Calculated properties

When a surface Zn atom (bonded to 3 O, and to F of the adsorbate; 1.0 Å below the adsorbate-free surface's top heavy atom; one of 3 alike) beside reacted MoF6 (split into F5MoO (with O from the slab, on Zn) and F (on Zn)) on bare wurtzite ZnO(10-10) (coverage 0.75 per nm²) is calculated with HSE06 ΔSCF on r2SCAN+rVV10 geometries (remark: its lab check passed, but had no case like this; its calibration, in a metal, may not carry over; other products may be lower), the core-level Zn 2p3/2 binding energy (from the vacuum level of the adsorbate-free surface, calibrated to one measured line) is 1026.40 eV.